formula  system  theory  remark  base-10 logarithm of the reaction rate in s⁻¹ per unoccupied site, starting from the gaseous reactant at 1 Torr and 25 °C  base-10 logarithm of the reaction rate in s⁻¹ per unoccupied site, starting from the gaseous reactant at 1 Torr and 250 °C  base-10 logarithm of the reaction rate in s⁻¹ per unoccupied site, starting from the gaseous reactant at 1 Torr and 600 °C  common logarithm of the rate coefficient in s⁻¹ for crossing the barrier from the adsorbed state at 25 °C  common logarithm of the rate coefficient in s⁻¹ for crossing the barrier from the adsorbed state at 250 °C  common logarithm of the rate coefficient in s⁻¹ for crossing the barrier from the adsorbed state at 600 °C
dimerized Si(100)-(2×1) with one terminal Si-H bond per dimer atom  etch step Br2(g) → Br (on a further Si and a further Si) + Br (on a further Si), with the surface's Si-Si parted (the first reaction of Br2 near the Si-Si back bond of (*Si)2SiBr2; once the site has reacted with 1 HBr), simulation cell of 1.18 nm²  transition-state theory on HSE06-D3(BJ)//r2SCAN+rVV10  r2SCAN+rVV10 missed its lab check on barriers; a lower path may exist; another bond may react more easily  -1.0  0.2  0.9  2.2  6.3  8.5